Simulation summary

| formula | space group | functional | density of states within about 0.2 eV of the Fermi energy [states/eV per atom] | Fermi-surface average of vF [10⁵ m/s] |
|---|---|---|---|---|
| PtNiSe2 | R3m | r2SCAN+rVV10 | 0.543 | 5.978 |